Crystal  Space group  Method  Result
fluorite-type nickel disilicide  -  DFT-PBE  mean density of states in a window of roughly ±0.2 eV centred on E$_F$ 0.304 states/eV per atom; ⟨v$_F$⟩ 6.820 10⁵ m/s
hexagonal BaZrSe3  P63/mmc  DFT-PBE  D$_{calc}$ 5.304 g/cm^3; ⟨d$_{NN}$⟩ 2.882 Å; cell length a 7.233 Å; c lattice constant 6.432 Å; avg. NN distance at the Se site (2 neighbors) 2.698 Å